DFT results

According to r2SCAN+rVV10, the (100) surface of Bi₈Rh₅ (space group P2/m, no. 10) has a work function of 4.08 eV. At the r²SCAN level, the (112) surface of Ag₃Pd (space group I4/mmm, no. 139) shows a work function of 4.51 eV. At the r²SCAN level, the (2̄32) surface of Nb₅Ti₁₄O₄N₁₇ (space group P1̄, no. 2) shows a work function of 2.81 eV. At the r²SCAN level, the (321) surface of BaRh2P4 (space group I4/mmm) shows a work function of 3.69 eV. According to r²SCAN, the (11-22) surface of BeMo2N4 (space group P63/mmc) has a work function of 5.82 eV. At the r²SCAN level, the (32̄1̄2) surface of Ru₆WTi₇ (space group R3̄, no. 148) shows a work function of 4.51 eV. At the r²SCAN level, the (101̄0) surface of Ni₅CoGe₃ (space group P6₃/mcm, no. 193) shows a work function of 4.82 eV. At the r2SCAN+D4 level, the (0001) surface of Sb₉Te (space group R3̄m, no. 166) shows a work function of 4.25 eV. At the r²SCAN level, the (0001) surface of Ti₄In₂N₅ (space group R3̄m, no. 166) shows a work function of 3.24 eV. According to r²SCAN, the (331) surface of AlMoCo₂ (space group Fm3̄m, no. 225) has a work function of 4.55 eV. According to r²SCAN, the (0001) surface of Rh₂TlO₄ (space group R3̄m, no. 166) has a work function of 4.05 eV. According to r²SCAN, the (110) surface of NiTb₄Li (space group P4/mcc, no. 124) has a work function of 3.03 eV. At the r²SCAN level, the (211) surface of Al₃Si (space group Pm3̄m, no. 221) shows a work function of 4.21 eV. According to LDA, the (11-21) surface of La6Rh5 (space group P-31m) has a work function of 3.14 eV. According to r²SCAN, the (210) surface of WCoB (space group Pnma) (no spin) has a work function of 5.01 eV. According to r2SCAN+rVV10, the (100) surface of Bi₂PdRhBa (space group P2₁/m, no. 11) has a work function of 3.75 eV.